DFT results

According to r2SCAN+rVV10, the (114) surface of Sr3Cu4Ge4 in Immm has an E_surf of 1.01 J/m^2.

At the r2SCAN+rVV10 level, CaYAlO4 in I4mm shows a DOS effective mass of electrons m_de of 0.59 mₑ, a hole density-of-states effective mass of 3.19 mₑ, a minimum energy separation to the next conduction band for states near the CBM of 1.51 eV, an electron effective mass in the lightest direction of 0.54 mₑ, a m*_e along the heaviest axis of 0.74 mₑ and a magnitude of the exchange splitting of the conduction band edge of 0.00 eV.

At the DFT-r2SCAN level, Hg₄SeS₃ in Pmn2₁, no. 31 shows a formation energy per atom of -0.22 eV per atom.

At the DFT-r2SCAN level, Mg5NbRh6 in P-3m1 shows a B_0 of 143 GPa.

At the DFT-HSE06 level, GaZnAgTe₃ in I-42d, no. 122 shows a net magnetic moment μ of 0.00 μ_B/atom.

According to DFT-HSE06, AgYSe₂ in P2₁2₁2₁, no. 19 has a calculated smallest direct gap of 2.09 eV, a ρ_calc of 5.88 g/cc and a signed distance to the hull of all other phases (positive above) of 7 meV/atom. In the lab, it shows a density of 5.79 g/cm³ (orthorhombic, AgErSe2 type, X-ray density).

At the DFT-r2SCAN level, MoGdBa₂O₆ in I4/m, no. 87 shows a volume of 15.1 Å³ per atom.

According to DFT-r2SCAN, Rh₂KAs₂ in I4/mmm, no. 139 has an elongation of the equilibrium morphology of 1, a flatness of the equilibrium crystal habit of 2.45, a proportion of the equilibrium particle surface occupied by the dominant facet type of 42.1 %, an area-averaged γ of the equilibrium crystal shape (ECS) of 0.64 J/m^2, a formation energy ΔE_f for a 5 nm crystallite of -0.592 eV per atom and a particle sphericity from the Wulff construction of 0.83.

At the DFT-r2SCAN level, In₂Rh in P4/mmm, no. 123 shows a B_0 of 109 GPa.

According to G0W0 from r2SCAN (with r2SCAN's spin-orbit coupling added), Hg₄Se₃S in P3₂21, no. 154 has a calculated direct QP gap (G₀W₀+SOC) of 1.72 eV and a smallest vertical gap minus band gap by single-shot GW including spin-orbit effects of 0.00 eV.

At the r2SCAN+rVV10 level, Hg7In32WSe24 in P1 shows a formation energy per atom of -0.36 eV per atom.

At the HSE06 with spin-orbit coupling level, Pd3Bi2S2 in I213 shows a calculated electronic band gap of 0.00 eV.

According to DFT-HSE06, zircon-type scandium vanadate in I4₁/amd, no. 141 has a formation energy per atom of -3.00 eV per atom.

At the DFT-r2SCAN level, silver molybdate in Fd-3m, no. 227 shows a ρ_calc of 6.21 g/cc, a signed distance to the hull of all other phases (positive above) of -25 meV/atom and an atomisation energy per atom of 4.56 eV per atom. Experimentally, Ag2MoO4 (Fd-3m) has a density of 6.18 g/cm³.

At the DFT-r2SCAN level, a (11-20)-oriented Re₂Hf surface in P6₃/mmc, no. 194 shows a work function Φ of 4.37 eV.

According to r2SCAN+rVV10, RbPrCdTe3 in Cmcm has a formation energy per atom of -1.29 eV per atom.